Simulation summary

## Mg2BiAsO6 in Cmcm, no. 63
PBEsol results
calculated largest spacing between adjacent energy levels near the Fermi level: 3.448 eV
calculated energy gap between occupied and unoccupied states: 3.448 eV

## ThFe4P12 in Im-3, neutral Th-on-Fe antisite, 34-atom cell, from the pure elements
PBEsol results
ΔE_f: 6.91 eV

## Zr3MoC2N2 in P1, neutral Zr-on-Mo antisite, 32-atom cell
r²SCAN results
average nearest-neighbor outward relaxation at the defect site: 0.019 angstrom
maximum atomic displacement in the host lattice: 0.137 angstrom

## AsO2, Br-on-O substitution (BrO) (site 1 of 3) in a sheet, 1-in-16 replacement
HSE06 results
calculated largest spacing between adjacent energy levels near the Fermi level: 2.295 eV
calculated energy gap between occupied and unoccupied states: 1.668 eV
net spin magnetic moment per cell: 1 Bohr magnetons
largest on-site spin moment: 0.407 Bohr magnetons

## RuRh2Co2Al5 in Cm, (010) surface, 8.2 Å film
GAM results
remark: doubtful: it includes the strain energy of another functional's geometry
specific surface energy: 2.67 J m-2

## Mg2Cd3S2Se3 in Cm, no. 8, (010)-oriented surface, film thickness 4.2 Å
r²SCAN results
VBM depth below vacuum: 6.39 eV

## Ta2W2S7Te in P1, Sc substituting for Ta (4-fold site), 1 in 4
SevenNet-0 (machine-learned potential) results
remark: doubtful: it includes the strain energy of another functional's geometry
substitutional energy: -0.66 eV

## Pt3S2Se2Te2 in C2/m, no. 12, (001)-oriented surface, film thickness 17.4 Å
PBEsol results
density of states within about 0.2 eV of the Fermi energy: 0.355 states/eV per atom